Calculated properties

Task: estimate the r2SCAN result for K2NiF4-type ZrSr2O4.
Answer: atomic volume 15.5 Å³/atom